Simulation summary

lacunar spinel GaSe8Ta4, element: Se by r²SCAN -> mean Se 3d5/2 core-level shift due to screening 0.26 eV